compound, symmetry, functional, result
Rb2CaH4, I4/mmm, DFT-PBE, density 2.36 g/cm³; energy above competing phases 9 meV/atom; cohesive energy 2.11 eV/atom
LiCuCoF6, P42nm, r2SCAN+U, volume 10.6 Å³/atom